DFT results

| formula | symmetry | functional | result |
|---|---|---|---|
| Co3Ge4Ni4Ru | P3m1 | DFT-r2SCAN | mean density of states in a window of roughly ±0.4 eV centred on EF 0.651 states/eV per atom; spin polarization ratio near the Fermi energy -22.64 %; maximum site-projected spin moment 1.293 Bohr magnetons |
| Be2Ca3Cu2P4 | P-3m1 | DFT-PBEsol | mean density of states in a window of roughly ±0.4 eV centred on EF 0.170 states/eV per atom; Hill shear modulus 52.62 GPa; E_Hill 130.3 GPa; second-order elastic constant C11 177.3 GPa; second-order elastic constant C12 51.48 GPa; second-order elastic constant C13 45.43 GPa |